Computed values

Formula; Space group; System; Theory; Remark; Electron trapping cross-section at 300 K, direct multiphonon mechanism, trap charge +1 before capture [cm²]
wurtzite GaN; P63mc; Be on Ga's site next to a vacancy of N, net spin 1 μB at charge +1 and 0 μB at charge 0; HISS + one-dimensional multiphonon theory with HSE06 coupling; "one charge is never the lowest (negative U); other routes probably dominate; such values missed their lab check badly, and real capture can be far faster"; 4.7e-20